DFT results

According to DFT (PBEsol), Zr$_2$PtAu [P4/mmm, #123] has a formation energy of -0.7 eV per atom.

At the HSE06 hybrid DFT level, BaZnSi$_3$ [I$\bar{4}$m2, #119] shows a volume of 20 Å^3/atom.

According to DFT (PBEsol), Ti$_3$GaC [Pm$\bar{3}$m, #221] has a D(E) averaged from about 0.4 eV below to about 0.4 eV above E$_F$ of 0.649 states/eV per atom.

At the DFT-LDA level, CsRbSn2O3 [R-3m] (-2.4% biaxial strain in the (10-10) plane, other dimensions held) (remark: without LO-TO splitting) shows a highest phonon wavenumber at q = 0 (without LO–TO splitting) of 694 cm^-1.

According to HSE06 hybrid DFT, CMo$_2$ [P$\bar{3}$m1, #164] (+1.5% biaxial strain parallel to (10$\bar{1}$0)) has a lowest optical phonon frequency at Γ (imaginary shown as negative) of 187.6 cm^-1.

At the SOGGA level, TaNbGe$_3$As [Cm, #8] shows a formation energy of -0.2 eV per atom.

According to SevenNet-0 (machine-learned potential), chalcopyrite MgGeP$_2$ (-1% biaxial strain parallel to (100)) has a volume of 22 Å^3/atom.

According to PBE0, HgPbF$_6$ [R$\bar{3}$, #148] (remark: doubtful: it relaxed to a cell whose proportions differ from the given one's by over 8%) has a volume of 18 Å^3/atom.